## Rh3Ni2 (space group C2/m)
DFT (LDA) results
mean atomic volume: 12.1 Å3/atom

## Na2CaZnF6 (space group Fm-3m)
PET-MAD-S 1.6 (machine-learned potential) results
lowest zone-center optical phonon frequency (negative if imaginary): -136.3 cm^-1

## BaLa2ZnSe5 (space group I4/mcm)
PET-MAD-S 1.6 (machine-learned potential) results
bulk modulus K: 51 GPa

## ZrSn3S7Se (space group P3m1)
optB88-vdW results
mean atomic volume: 23.8 Å3/atom